Simulation summary

* wz-CoO(0001) with 5.7 bridging OH nm⁻², as a model of the native oxide on cobalt, reaction Ru(PhEt)(Et-chd) → Ru(PhEt)* + Et-chd (Ru(PhEt)(Et-chd) = (1-ethyl-1,4-cyclohexadiene)(ethylbenzene)ruthenium), 1.40 nm² supercell, gas pressure 10 Pa: transition-state theory on HSE06-D3(BJ)//r2SCAN+rVV10 (remark: not checked against measurements) Arrhenius-form activation energy for release of the gaseous product from the surface at 250 °C 0.70 eV, log10 of the first-order rate constant for desorption of the gaseous product in s⁻¹ at 250 °C 10.0
* amorphous WO3 with 4.1 OH per nm² (a model of tungsten's native oxide), carrying the product of O-H* + Mo(MeCp)(CO)2(NO) → O-Mo(CO)2(NO)* + MeCpH, reaction Mo(CO)2(NO)* + H2 → Mo(CO)(NO)(H2)* + CO, 1.46 nm² supercell, gas pressure 10 Pa: transition-state theory on optB88-vdW//r2SCAN+rVV10 (remark: not checked against measurements; one patch of a glass that a learned potential made; the precursor's own reaction is doubtful) Arrhenius-form activation energy for release of the gaseous product from the surface at 250 °C 0.13 eV, log10 of the first-order rate constant for desorption of the gaseous product in s⁻¹ at 250 °C 12.6